Computed values

Crystal  Symmetry  System  Theory  Remark  Result
GaAlAsSb  P3m1, #156  -  DFT (PBEsol)  without LO-TO splitting  maximum zone-center phonon frequency (no LO-TO splitting) 323 cm⁻¹
SbN9  R-3  at 6 GPa  rVV10  -  lowest Γ-point phonon frequency excluding acoustic modes (imaginary reported as negative) 78.39 cm⁻¹